{"compound": "Al2BiSb", "space_group": "No. 122", "system": "Fe-on-Al substitution, in the growth that favours it most", "method": "r2SCAN+rVV10 with HSE06 band edges", "E_f(q = 0, EF = E_VBM) [eV]": 2.60, "E_f(q = -1, EF = E_VBM) [eV]": 3.19, "E_f(q = -2, EF = E_VBM) [eV]": 4.56}